DFT results

Crystal & Symmetry & System & Functional & Remark & Result \\
\hline
the reaction SiCl4* → SiCl3* + Cl* on Si-terminated IrSi(011) (axes b < a < c) & - & - & RPBE//rev-vdW-DF2 & the reactant is unbound in this method, so this means little & activation barrier from the adsorbed reactant 1.10 eV \\
subsurface H_i beneath Al/Rh-terminated RhAl(110) & - & weakest-bound of 8 H_ads per cell (10.6 nm⁻²) taken to its lowest-energy H_sub site ≤ 2.15 Å deep, the rest remaining H_ads & BEEF-vdW on rescaled rev-vdW-DF2 geometries & the same calculation in rev-vdW-DF2 missed its lab check on pure metals & energy relative to H on the surface 1.13 eV \\
4H-SiC & - & defect pair of a Sc substitutional on Si and interstitial C (Sc$_{\mathrm{Si}}$–C$_{\mathrm{i}}$), 4H polytype, charge +1, Cs symmetry, local vibrational mode: the only one, mainly a stretch of C-C & r²SCAN & - & harmonic wavenumber 1765 cm-1; harmonic wavenumber (¹³C in place of ¹²C at the defect's C) 1731 cm-1; harmonic wavenumber (¹³C in place of ¹²C at a C 1.26 Å from the defect's C) 1730 cm-1 \\
diamond cubic Si & Fd-3m & interstitial Mn, in the lowest form on its migration path & HSE & the same calculation in r2SCAN missed its lab check & relaxation volume (charge +1, Fermi level at the valence band top) 7.3 Å³; relaxation volume (charge +1, Fermi level at the conduction band bottom) 4.4 Å³ \\
La/Nb co-substituted Pca2₁ ZrO$_2$ (La on 3.12% of cation sites, Nb on 3.12% of cation sites) & - & zero external stress, single Zr$_{30}$LaNbO$_{64}$ SQS cell, concerted ferroelectric switching by O migration across the cation layers via Pbcm & r²SCAN & the same calculation in r2SCAN+rVV10 missed its lab check; real films switch at far lower fields & intrinsic coercive field from the path's steepest slope (forward) 14.6 MV/cm; intrinsic coercive field from the path's steepest slope (backward) 14.6 MV/cm \\
TiCl$_4$* dissociation to TiCl$_3$* + Cl* over Ti-precovered (17.6 nm⁻²), Si-terminated C54-TiSi$_2$(111) & - & periodic surface cell of 1.36 square nanometres & rev-vdW-DF2 & this method missed its lab check on clean surfaces' barriers; the program warned about an electronic state & energy of the transition state relative to the gas-phase reactant -5.72 eV; energy of the transition state less that on the clean surface, both relative to the gas -5.20 eV \\
reaction CH$_2$FCl(g) → CH$_2$F(g) + Cl(g) & - & - & ωB97M-V//ωB97X-D3(BJ) & not checked against measurements & bond dissociation energy at 0 K 3.63 eV \\
the reaction CH3C(CH2)OH* → CH3C(CH)OH* + H* on Si-terminated CoSi2(111) & - & - & rev-vdW-DF2 & not checked against measurements & reaction energy (each species adsorbed separately) -0.23 eV \\
amorphous phase of In-Ga-Zn-O with 2:1:1 cation stoichiometry & - & O atom (bonded to 1 Ga and 2 Zn; 3.35 Å from the defect) at an O vacancy (charge 0; the missing O was bonded to 3 In and 1 Zn; nearest metals Zn at 1.7 Å, In at 1.8 Å, In at 2.2 Å, In at 2.6 Å and Zn at 3.5 Å) & LAK on r2SCAN geometries & such values missed their lab check; a learned potential made the glass; the sign means little, as η is near 1 & quadrupole coupling C_Q of ¹⁷O -3.57 MHz \\
bond scission in a free TaF$_3$(OH) molecule to form TaF$_3$ and OH & - & - & CCSD(T)//ωB97X-D3(BJ) & not checked against measurements & bond dissociation energy at 0 K 4.64 eV \\
orthorhombic ZrSi & Cmcm, no. 63 & complex of one Zr atom on an Si site and one Si vacancy & RPBE & the same calculation in r2SCAN missed its lab check on diffusion in compounds & effective formation energy (stoichiometric crystal at 300 °C) 5.40 eV \\
gaseous BF3(OH2) & - & name: aquatrifluoroboron & B2GP-PLYP-D3(BJ)//ωB97X-D3(BJ) & not checked against measurements; an electronic state is unsure & vertical ionization energy 14.43 eV \\